Q: What does r²SCAN give for a neutral native Sr interstitial in Sr2Mg5In3 (space group No. 115) (30-atom cell)?
A: The electronic density of states near the Fermi level (within about 0.4 eV) is 0.397 states/eV per atom.

Task: estimate the GGA-PBEsol result for a neutral O interstitial in Hf3Ta2NbC6 (space group P-1) (24-atom cell).
Answer: electronic density of states near the Fermi level (within about 0.4 eV) 0.261 states/eV per atom

Task: estimate the r²SCAN result for a neutral N interstitial in SrMgAlSn2 (space group I-4m2) (45-atom cell).
Answer: electronic density of states near the Fermi level (within about 0.4 eV) 0.324 states/eV per atom

Task: estimate the HISS result for a neutral Al-on-Ni antisite defect (6-fold site) in Ni2CuAl5 (space group No. 160) (32-atom cell).
Answer: electronic density of states near the Fermi level (within about 0.4 eV) 0.303 states/eV per atom

Task: estimate the r²SCAN result for Ta5Sb (space group No. 10).
Answer: electronic density of states near the Fermi level (within about 0.4 eV) 0.633 states/eV per atom

Task: estimate the MS-PBEl result for Ag-site Cd (14-fold site) in Ca2ScAg3 (space group No. 123) (1 in 12).
Answer: electronic density of states near the Fermi level (within about 0.4 eV) 0.693 states/eV per atom

Task: estimate the GGA-PBEsol result for La5Ir2O12 (space group C2/m) (remark: doubtful: a missing or small moment may come from starting with too little spin, or none).
Answer: electronic density of states near the Fermi level (within about 0.4 eV) 0.327 states/eV per atom

Q: What does OFR2 give for a neutral Ag vacancy in Mg4Ag3 (space group No. 148) (28-atom cell) (remark: doubtful)?
A: The electronic density of states near the Fermi level (within about 0.4 eV) is 0.333 states/eV per atom.

Task: estimate the HSE12s result for C15 TaV2 (space group No. 227).
Answer: electronic density of states near the Fermi level (within about 0.4 eV) 1.087 states/eV per atom

Task: estimate the LDA result for Co-site Cu in Zr5CoPb3 (space group No. 193) (1 in 4).
Answer: electronic density of states near the Fermi level (within about 0.4 eV) 0.886 states/eV per atom

Q: What does HSE03 give for Si substituting for Ga (4-fold site) in SrFeGa4 (space group Pmma) (1 in 16)?
A: The electronic density of states near the Fermi level (within about 0.4 eV) is 0.310 states/eV per atom, the degree of spin polarisation around EF is -16.45 % and the largest single-site spin moment (m_max) is 2.575 μ_B.

Q: What does GGA-PBEsol give for Al-site Sn in antiperovskite Ce3AlC (1 in 8)?
A: The electronic density of states near the Fermi level (within about 0.4 eV) is 2.820 states/eV per atom, the degree of spin polarisation around EF is 24.99 %, the net μ_spin per cell is 9.551 μ_B and the largest single-site spin moment (m_max) is 0.316 μ_B.

Q: What does r2SCAN+rVV10 give for a neutral Hf vacancy in ScHf2Co4Si4 (space group C2/m) (33-atom cell)?
A: The electronic density of states near the Fermi level (within about 0.4 eV) is 0.652 states/eV per atom.

Q: What does AM05 give for Ru substituting for Ge in MnCo2Ge (space group Fm-3m) (1 in 8)?
A: The electronic density of states near the Fermi level (within about 0.4 eV) is 0.603 states/eV per atom, the degree of spin polarisation around EF is 17.75 %, the net μ_spin per cell is 42.89 μ_B and the largest single-site spin moment (m_max) is 2.995 μ_B.

Q: What does HSE give for Hf-site Zr (site 2 of 2) in Hf3TaRu4 (space group No. 123) (1 in 12)?
A: The electronic density of states near the Fermi level (within about 0.4 eV) is 0.422 states/eV per atom.

Q: What does r2SCAN+SOC give for a neutral Y-on-Ir antisite defect in MgYIr4 (space group No. 216) (24-atom cell)?
A: The electronic density of states near the Fermi level (within about 0.4 eV) is 0.699 states/eV per atom.

Task: estimate the r2SCAN+SOC result for a neutral Ta-on-Mo antisite defect (site 2 of 4) in TaMo3 (space group No. 123) (32-atom cell).
Answer: electronic density of states near the Fermi level (within about 0.4 eV) 0.477 states/eV per atom

Task: estimate the GGA-PBEsol result for a neutral Al vacancy (7-fold site) in CaY2Cu2Al7 (space group No. 12) (36-atom cell).
Answer: electronic density of states near the Fermi level (within about 0.4 eV) 0.462 states/eV per atom

Task: estimate the r2SCAN+SOC result for SrAg3Ga2 (space group No. 12).
Answer: electronic density of states near the Fermi level (within about 0.4 eV) 0.423 states/eV per atom

Q: What does r²SCAN give for CaCo5Zn7 (space group C2)?
A: The electronic density of states near the Fermi level (within about 0.4 eV) is 0.448 states/eV per atom, the degree of spin polarisation around EF is -20.15 % and the largest single-site spin moment (m_max) is 1.801 μ_B.

Task: estimate the GGA-PBEsol result for O-site S (4-fold site) in BaO2F (space group No. 160) (1 in 16).
Answer: electronic density of states near the Fermi level (within about 0.4 eV) 0.611 states/eV per atom

Task: estimate the TASK result for a neutral Ir-on-Ta antisite defect in Ta2Ir2Au (space group No. 127) (30-atom cell).
Answer: electronic density of states near the Fermi level (within about 0.4 eV) 0.489 states/eV per atom

Q: What does r²SCAN give for Sn-site Bi in Ag2CuSnS4 (space group No. 82) (1 in 4)?
A: The electronic density of states near the Fermi level (within about 0.4 eV) is 0.550 states/eV per atom.

Task: estimate the r²SCAN result for Si substituting for As in CeNiAs (space group P-6m2) (1 in 8) (remark: doubtful: the cells may be in different spin or electronic states, so their differences needn't come from the stated change).
Answer: electronic density of states near the Fermi level (within about 0.4 eV) 1.146 states/eV per atom, degree of spin polarisation around EF 68.11 %, net μ_spin per cell 7.042 μ_B and largest single-site spin moment (m_max) 0.793 μ_B